Simulation summary

At the r2SCAN+D3(BJ) level, Mg3AlGaSe6 [R3m] (+3% strain along [1-100], no Poisson relaxation) (remark: without LO-TO splitting) shows a highest-frequency Γ mode without LO–TO splitting of 359 1/cm.

At the MS-PBEl level, MgZr3N [Pm-3m] shows an electronic DOS in a window of about ±0.2 eV centered on the Fermi energy of 0.459 states/eV per atom.

At the HSE06 level, NaRhF6 [R-3] shows a magnetization M of 0.25 μB per atom.

According to r2SCANh, Mg2Si (magnesium silicide) [Fm-3m] (uniaxially strained by -1.2% along [001]) has a calculated Eg of 0.69 eV. When unstrained Mg2Si (antifluorite, Fm-3m) is measured, the band gap is 0.77 eV (0 K).

According to PBEsol, CsLi2Bi [Pmmn] has a conduction-band effective mass of 0.13 m0.

According to HLE17, BaCa2Bi2 [P-3m1] has a conduction-band effective mass of 0.68 m0.

According to PBEsol, CdHgVO4 [Cm] has a formation energy of -1.39 eV atom⁻¹.

At the HISS level, Sc4Sb3Se [Cmmm] shows a θD from the mean sound velocity of 345.4 K.

At the PBEsol level, CsBaSb [P4/nmm] shows a wavenumber of the lowest-lying optical phonon at the Brillouin zone centre (negative if imaginary) of 23.47 1/cm.

At the HSE06 level, ordered AlP0.625Sb0.375 [Pm] (under biaxial strain of +0.75% in the (010) plane) shows a wavenumber of the lowest-lying optical phonon at the Brillouin zone centre (negative if imaginary) of 50.71 1/cm.

At the revTPSS level, W2Pt [I4/mcm] (cell parameters taken from W2Co) shows an electronic DOS in a window of about ±0.2 eV centered on the Fermi energy of 0.588 states/eV per atom.

According to optB88-vdW, Zr4N3 [Cmmm] has a cell volume per atom of 13.9 Å³ per atom.